DFT-LDA predicts that a (110)-oriented surface of V3Cr5 (space group P4/mmm) (8.1-Å-thick slab) has a workfunction of 4.7 eV.
DFT (PBEsol) gives a (101)-oriented surface of SrCo2Sb2 (space group I4/mmm) (8.0-Å-thick slab) a workfunction of 4.4 eV.
rMS-RPBEl gives a (110)-oriented surface of Ti3Ir (space group Fm-3m) (6.6-Å-thick slab) a workfunction of 4.0 eV.
HSE06 hybrid DFT gives a (001)-oriented film of scandium arsenide (t ≈ 14 Å, outermost Sc atoms replaced with Lu) (remark: doubtful) a workfunction of 4.1 eV.